Simulation summary

LiScAs2O7 (space group C2) by LDA => ΔHf -2.1 eV/atom
Re2Zn (space group I4/mmm) by SCAN (remark: doubtful: it includes the strain energy of another functional's geometry) => ΔHf 0.1 eV/atom
RbY2CuS4 (space group Cmcm) by r²SCAN+rVV10 => ΔHf -2.0 eV/atom
PbHgZnTe3 (space group P3m1) by PBE => ΔHf -0.2 eV/atom